BaCo₅Ga₆ [P6/mmm, hexagonal], double counting: fixed, kelvin: 600 by PBEsol+DMFT at 600 K with a fixed double counting → magnetic ions' share of the states at the poorer edge of the gap by DMFT, taken as 0 if there is no gap or a wide band sets it 0.0 %
V₆Ni₁₆Si₇ G-phase, double counting: fixed, kelvin: 600 by PBEsol+DMFT at 600 K with a fixed double counting → magnetic ions' share of the states at the poorer edge of the gap by DMFT, taken as 0 if there is no gap or a wide band sets it 0.0 %
Cr₂O₃ [R3̄c, rhombohedral], double counting: fixed, kelvin: 600 by PBEsol+DMFT at 600 K with a fixed double counting → magnetic ions' share of the states at the poorer edge of the gap by DMFT, taken as 0 if there is no gap or a wide band sets it 77 %
KMnO₂ [C2/m, monoclinic], double counting: following, kelvin: 1200 by PBEsol+DMFT at 1200 K → magnetic ions' share of the states at the poorer edge of the gap by DMFT, taken as 0 if there is no gap or a wide band sets it 60 %
Mn₂FeSe₄ [I4̄2m, tetragonal], double counting: fixed, kelvin: 600 by PBEsol+DMFT at 600 K with a fixed double counting → magnetic ions' share of the states at the poorer edge of the gap by DMFT, taken as 0 if there is no gap or a wide band sets it 0.0 %
CrBr2 [C2/m], double counting: following, kelvin: 600 by PBEsol+DMFT at 600 K → magnetic ions' share of the states at the poorer edge of the gap by DMFT, taken as 0 if there is no gap or a wide band sets it 67 %, mean lasting moment of the Cr atoms by DMFT 4.0 μB
Sr3MnN3 [P63/m], double counting: following, kelvin: 600 by PBEsol+DMFT at 600 K → magnetic ions' share of the states at the poorer edge of the gap by DMFT, taken as 0 if there is no gap or a wide band sets it 0.0 %
zinc-blende CoO by PBEsol+DMFT at 600 K → magnetic ions' share of the states at the poorer edge of the gap by DMFT, taken as 0 if there is no gap or a wide band sets it 0.0 %, mean lasting moment of the Co atoms by DMFT 2.8 μB